Computed values

## Ga2B3N3P2 (space group I-4m2, tetragonal)
r²SCAN results
calculated E_gap: 0.00 eV

## Co2WSi3 (space group P-4m2, tetragonal)
PBEsol results
remark: without LO-TO splitting
top zone-centre optical mode: 408 1/cm

## Ti3SnN (space group Cmcm, orthorhombic)
MACE-MPA-0 (machine-learned potential) results
cell volume per atom: 15.0 A^3/atom

## TlZnSbBr6 (space group P312, trigonal), on the lattice of TlCdSbBr6
vdW-DF3-opt2 results
remark: doubtful
electron effective mass m*: 1.45 mₑ

## Ag2PdO2 (space group Immm, orthorhombic)
PBEsol results
minimum optical phonon frequency ω_min at the Γ point (imaginary modes negative): 31.99 1/cm

## SrGe2P2 (space group R-3m), +0.75% uniaxial strain along [0001]
rev-vdW-DF2 results
cell volume per atom: 22.4 A^3/atom

## Ti3MoB4 (space group R-3m)
PBEsol+DMFT results
largest lasting magnetic moment of any d shell in the paramagnetic regime: 0.019 Bohr magnetons
max. instantaneous d moment: 1.698 Bohr magnetons
mass enhancement factor: 1.063

## Ba2Sr2SnS5 (space group P1, triclinic), P1 order with 44% unlike pairs
PBEsol results
remark: doubtful: the cells may differ in a second way, such as a distortion that only some of them made, so their differences needn't come from the stated change
energy difference ΔE with respect to the Cm ordered configuration: -10.38 meV atom⁻¹

## Cd2Zn2Se3Te (space group C2, monoclinic)
mBEEF results
electron effective mass m*: 0.11 mₑ

## NaHoO2 (space group R-3m, rhombohedral)
r2SCAN0 results
total magnetic moment per atom: 1.00 μ_B/atom

## C10H8BrP3O2 (space group P21/m)
LDA results
electron effective mass m*: 2.37 mₑ

## MgMn2GeO6 (space group R3)
PET-OMat-S (machine-learned potential) results
cell volume per atom: 10.5 A^3/atom

## UNi5 (space group F-43m), +3% biaxial strain in the (001) plane
r2SCAN+SOC results
strain energy per atom: 18.10 meV atom⁻¹
average in-plane stress (σ_xx + σ_yy)/2 (tensile > 0): 7.407 GPa

## LaIn2BiSe4 (space group P2/m), +2.4% biaxial strain in the (010) plane, other dimensions held
r²SCAN results
median energy of optical transitions: 3.146 eV
strain energy per atom: 8.642 meV atom⁻¹
average in-plane stress (σ_xx + σ_yy)/2 (tensile > 0): 1.831 GPa

## In3GaAl2Sb5P (space group Cm)
r²SCAN results
calculated E_g^dir: 0.625 eV

## HfTi3P2 (space group I4mm, tetragonal)
HSE06 results
elastic stiffness c33: 341.4 GPa
elastic stiffness c44: 81.10 GPa
ν_VRH: 0.274
aggregate compressional wave velocity V_P: 6.416 km/s
transverse wave speed c_T in a polycrystalline solid: 3.582 km/s
Debye characteristic temperature from elastic data: 478.6 K

## Sc3Zr3MnSb2 (space group P-62m), at 3 GPa
vdW-DF2 results
DOS near E_F (about ±0.2 eV): 1.280 states/eV per atom

## K2MnI6 (space group Fm-3m, cubic)
HSE06 results
maximum site-projected spin moment: 4.039 Bohr magnetons

## magnesium telluride (space group Fm-3m, cubic), +1% uniaxial strain along [001], other dimensions held
PBEsol results
median energy of optical transitions: 4.169 eV
strain energy per atom: 0.759 meV atom⁻¹
uniaxial tensile stress (negative in compression): 0.947 GPa

## W3MoO12 (space group I4mm, tetragonal), -2.4% uniaxial strain along [100]
TASK results
remark: doubtful
k at 589 nm: 0.099

## Al7P2As3Sb2 (space group R3m)
HSE06 results
calculated E_gap: 0.90 eV

## Sn4GeSiC2 (space group Pm, monoclinic), at 2 GPa
vdW-DF2 results
DOS near E_F (about ±0.2 eV): 0.191 states/eV per atom

## InAlTe2 (space group Cm, monoclinic), -1.5% uniaxial strain along [100]
HSE06 results
calculated E_gap: 0.98 eV

## krypton (space group Fm-3m, cubic)
PBE0-1/3 results
calculated E_gap: 10.11 eV
experimental value: Kr (solid, Fm-3m): band gap = 11.7 eV (20 K, optical absorption)